Simulation summary

Within PBE, SnTiSr₂O₆ (P4/mbm, No. 127) is found to have a volume of 13.0 Å^3/atom.

Within PET-MAD-S 1.6 (machine-learned potential), NiPtHf₂Ge₂ (P4̄m2, No. 115) ((001)-plane biaxial strain: -1%) is found to have a volume of 17.7 Å^3/atom.

Within PBE+U, LiCaCrF6 (P-31c) (+6.75% shear strain between [1-100] and [0001]) is found to have a magnetic moment per atom of 0.33 Bohr magnetons per atom.

Ni2ZnGe (Fm-3m) was studied in r²SCAN (remark: without LO-TO splitting), where its highest-frequency Γ mode without LO–TO splitting equals 219 cm^-1.